{"formula": "ordered AgBr0.5I0.75Cl0.75", "sg": "Cm, monoclinic", "xc": "HISS", "remark": "doubtful: it includes the strain energy of another functional's geometry", "energy of mixing from Ag2BrCl3 and Ag2BrI3 in the Pm structure [meV/atom]": -15.19}